DFT results

r²SCAN+rVV10 with HSE06 band edges predicts that Ta_Mo in 3R-molybdenum(IV) telluride (at the chemical potential limit most favorable to the defect) has a formation energy for EF in the middle of the band gap of -0.19 eV.
r²SCAN predicts that the (001) face of Cu3Si (tricopper silicide) [I4/mmm, no. 139] (top layer half a layer of CuSi, then 2 Cu) has a work function of 4.5 eV.
r²SCAN predicts that the (001) surface of Sr2NdBiO6 [P21/c] (ending in 2 O over NdBi, from the bulk band edges) (remark: 4f levels left out) has an IP of 5.7 eV.
r²SCAN predicts that the (010) face of Sr2RhSbO6 [P21/c, no. 14] (top layer 2 O, then Sr) has an occupied surface-state energy relative to the VBM of 0.26 eV, an unoccupied surface-state position below the conduction band edge of 0.25 eV and a mean in-plane tensile surface stress of 0.3 N/m.
HSE06 gives the (1-10) face of AgP15 (silver phosphide) [P-1, no. 2] (top layer P, then 2 P, 2 P, P and P, from the bulk band edges) an IP of 5.7 eV.
r²SCAN predicts that the (0001) face of Sc4Pt3Zn intermetallic [R-3m, no. 166] (top layer Pt, then Sc and, on the other side, top layer Sc, then Pt) has an average surface formation energy of 1.36 J/m^2 and a directionally averaged mean tensile surface stress f of 1.4 N/m.
r²SCAN gives a random alloy of GaP0.967N0.033 [P63mc] a ΔH_mix of 20.7 meV per atom, an alloy interaction parameter of 1.283 eV per shared site, a density of 4.18 g/cm^3 and a departure of the cell volume from Vegard's law (positive if larger) of -0.1 %.
HSE06 gives Mg_B–B_N in h-boron nitride [P63/mmc, no. 194] a total magnetisation (charge state +2) of 1 Bohr magnetons, a total magnetisation (charge state +1) of 0 Bohr magnetons, a total magnetisation (charge state 0) of 1 Bohr magnetons and a total magnetisation (charge state -1) of 0 Bohr magnetons.
r²SCAN predicts that the (110) surface of Sr2OsH6 [Fm-3m] (ending in 2 H over Sr2OsH2) has a Δz of surface H (positive away from the slab center) of -0.14 Å.
r²SCAN predicts that the (010) surface of KNb3O8 [Cmcm] (ending in K over 2 O, from the bulk band edges) has an IP of 6.0 eV.
r²SCAN+rVV10 predicts that Hg3Te2Se [Imm2] has a bandgap calculated with spin–orbit coupling (SOC) of 0.00 eV.
r²SCAN+rVV10 with HSE06 band edges gives In_Cd in Ag2CdSiTe2Se2 [C2, no. 5] (at the chemical potential limit most favorable to the defect) (remark: further charges may be stable) a ΔEf(q = +1) with the Fermi energy at the VBM of -0.30 eV and a ΔEf(q = -1) with the Fermi energy at the VBM of 2.05 eV.
r²SCAN+rVV10 with HSE06 band edges gives Sr on Ra's site in Ra2SrSe3 [P-3m1] a number of unpaired electrons per defect of charge +1 of 1 and a number of unpaired electrons per defect of charge 0 of 0.00.
r²SCAN with HSE06 band edges predicts that Co on Ga's site in Ag2Ga2TeS3 [C2] has a 0–0 transition energy for electron capture starting from charge state 0 of 1.14 eV, a relaxation energy for electron capture in charge state 0 of 0.13 eV, a PL band maximum ħω_max for radiative capture of a CBM electron in charge state 0 of 1.01 eV and a full width at half maximum of the emission band at room temperature for electron capture at charge 0 of 0.20 eV.
HSE06 predicts that Si_Ga–Cl_O in β-gallium sesquioxide [C2/m, no. 12] has an Eb ((Cl_O–Si_Ga)^+2 from Cl_O^+1 + Si_Ga^+1, energy cost of separating the pair) of -1.16 eV.
r²SCAN gives the (100) surface of Sc2CoIn [P4/mmm] (ending in half a plane of Sc over CoIn) a surface energy σ of 1.8 J/m^2.
HSE06 predicts that Cl_O in LaSb5O12 [R-3m, no. 166] (18h site at (0.13, 0.87, 0.72)) has a charge-state transition level (+1/-1) referenced to the VBM of 3.50 eV and a charge-state transition level (+1/-1) under the CBM of 1.20 eV.
r²SCAN predicts that a random mixed crystal of Cu3Sb0.875As0.125S4 [I-42m, no. 121] (remark: The semilocal gap was 0.15 eV narrower at other k-points than at the end members' valleys, so the gap is too wide by about that) has an average volume per atom of 19 Å^3/atom.
HSE06 predicts that H_i–Mg_Si in alpha-quartz silicon(IV) oxide (remark: the host may rearrange around Mg_Si(0)) has an Eb (neutral pair from neutral constituents, energy cost of separating the pair) of 5.84 eV.
r²SCAN+rVV10 with HSE06 band edges gives V_Tl in LiTlHPO3 [C2, no. 5] (host decomposition products as atomic reservoirs) (remark: further charges may be stable) a ΔEf(q = -1) with the Fermi energy at the VBM of 3.52 eV, a ΔEf(q = -2) with the Fermi energy at the VBM of 8.46 eV and a ΔEf(q = -3) with the Fermi energy at the VBM of 13.69 eV.
r²SCAN with HSE06 band edges predicts that N_O in Mg6CdZnO8 (magnesium cadmium zinc oxide) [P4/mmm, no. 123] (Wyckoff position 2f (0, 0.5, 0)) has a full width at half maximum of the emission band at room temperature for electron capture at charge 0 of 0.55 eV.
r²SCAN with HSE06 band edges gives Eu_Sm in triclinic samarium orthoborate (lattice site 2i, frac. coords [0.44, 0.22, 0.81]) an emission bandwidth at room temperature for hole capture by a center of charge -1 of 0.62 eV.
r²SCAN with HSE06 band edges predicts that Li_Mg in Ba3MgNb2O9 (barium magnesium niobium oxide) [P-3m1, no. 164] (at the chemical potential limit most favorable to the defect) has a formation energy for EF in the middle of the band gap of -0.22 eV.
r²SCAN with HSE06 band edges gives V_Lu in LuGG garnet a number of unpaired electrons per defect of charge -2 of 1 and a number of unpaired electrons per defect of charge -3 of 0.00.